Calculations on H_i in the interfacial region of SiO$_2$ on Si(111) (5.3 Å into the amorphous SiO2 from interface 2, bonded to 1 O at charge +1, bonded to 1 Si at charge -1) with r2SCAN (remark: one site in one model; one charge is only metastable; the same calculation in HSE06 missed its lab check) yield a transition level above valence band of Si (+1/0) of 1.09 eV. Calculations on a Si dangling bond (backed by two Si and one O) with Sb in place of the Si near the interface of HfO2 on Si(001) (0.5 Å into the Si from interface 1, the upper (001) face of Si against HfO2) with HISS (remark: one site in one model; one charge is only metastable; the same calculation in HSE06 missed its lab check) yield a transition level above valence band of Si (0/-1) of 1.42 eV. Calculations on a silicon dangling bond with three silicon back bonds near the interface of HfO$_2$ on SiO$_2$/Si(001) (0.7 Å into the Si from interface 4, the lower (001) face of Si against SiO2) with r2SCAN (remark: one site in one model; the same calculation in HSE06 failed its lab check) yield a transition level above valence band of Si (0/-1) of 0.53 eV. With TASK, we obtain for an N vacancy near the interface of Si4O5N2 on Si(001) (1.9 Å into the amorphous Si4O5N2 from interface 2, at a site bonded to 3 Si) (remark: one site in one model; one charge is only metastable; the defect moves or rebonds away from this site; the same calculation in HSE06 missed its lab check) a transition level above valence band of Si (+1/-1) of 1.37 eV.